{"compound": "interstitial O near the interface of amorphous Al2O3 on amorphous InGa3Zn2O8", "system": "0.2 Å into the amorphous Al2O3 from interface 1, bonded to 1 Ga + 1 O at charge +1, bonded to 2 Ga + 1 Zn at charge -2", "method": "r2SCAN", "remark": "one site in one model; the same calculation in HSE06 missed its lab check", "defect level (+1/0) above E_V of a-InGa3Zn2O8 [eV]": 0.73}
{"compound": "O_i point defect near the interface of a-HfO2 on a-InGa3Zn2O8", "system": "0.0 Å into the amorphous HfO2 from interface 2, bonded to 2 O at charge +2, bonded to 2 Hf + 1 In + 1 Zn at charge -2", "method": "r2SCAN", "remark": "one site in one model; the glass itself may hold the carrier; the defect moves or rebonds away from this site; its depth differs with its charge; the same calculation in HSE06 missed its lab check", "defect level (+1/0) above E_V of a-InGa3Zn2O8 [eV]": 0.04}